{"formula": "TaNbC2", "sg": "P-6m2", "case": "(11-20) surface, 5.5 Å film", "xc": "GGA-PBEsol", "specific surface energy [J m-2]": 2.31}